Simulation summary

Calculations on a (100)-oriented surface of HfTiMo₂Si₄ (#12) (18.8 Å thin film) with r²SCAN yield a surface energy γ of 2.24 J m⁻². Calculations on Fe₃NiSi₂ (#38) with PET-OMat-S (machine-learned potential) yield a V/N of 11.0 Å³ per atom. With r²SCAN, we obtain for the (010) surface of Ti3CN2 (Cmmm) (19.1 Å film) an average nearest-neighbor distance ⟨dNN⟩ of 2.096 Å, a film thickness (nucleus to nucleus) of 17.25 Å and a min. internuclear distance of 2.005 Å. With MACE-MPA-0 (machine-learned potential), we obtain for Li₄H₈O₄I₂BrCl (#6) a V/N of 14.7 Å³ per atom.